Within r2SCAN, W diffusion along the Σ7 (0001) twist grain boundary in hcp Ru (remark: this method missed its lab check) is found to have a sum of migration energy along [31̄2̄0] and any defect formation energy of 3.47 eV, a sum of migration energy along [1̄54̄0] and any defect formation energy of 3.47 eV, an activation energy difference relative to bulk diffusion, along the easiest direction of -1.79 eV and a minimum Qgb plus segregation energy, relative to lattice diffusion of -1.93 eV.

F diffusion along the Σ3 (110) twist grain boundary in bcc Mo was studied in r2SCAN (remark: this method missed its lab check), where its sum of migration energy along [11̄2] and any defect formation energy equals 0.62 eV, its sum of migration energy along [11̄1̄] and any defect formation energy equals 0.72 eV, its activation energy difference relative to bulk diffusion, along the easiest direction equals 0.05 eV and its minimum Qgb plus segregation energy, relative to lattice diffusion equals -0.78 eV.

Within r2SCAN, Al diffusion along the Σ13 (320)[001] symmetric tilt grain boundary in fcc Cu (remark: this method missed its lab check) is found to have a sum of migration energy along [001] and any defect formation energy of 0.97 eV, a sum of migration energy along [23̄0] and any defect formation energy of 1.57 eV, an activation energy difference relative to bulk diffusion, along the easiest direction of -0.92 eV and a minimum Qgb plus segregation energy, relative to lattice diffusion of -1.12 eV.

diffusion of S along the fcc Ir Σ5 (210)[001] symmetric tilt GB was studied in RPBE (remark: the same calculation in r2SCAN missed its lab check), where its sum of migration energy along [001] and any defect formation energy equals 1.56 eV, its sum of migration energy along [12̄0] and any defect formation energy equals 1.84 eV, its activation energy difference relative to bulk diffusion, along the easiest direction equals -1.06 eV and its minimum Qgb plus segregation energy, relative to lattice diffusion equals -2.84 eV.